DFT results

Formula & Case & Theory & Remark & Quadrupole coupling C_Q of ¹⁷O [MHz] \\
\hline
amorphous InGaO_x (In/Ga = 3/1) & O atom (bonded to 3 In at 2.13 to 2.20 Å), defect-free quenched configuration #4 & LAK on r2SCAN geometries & such values missed their lab check; a learned potential made the glass & -3.30 \\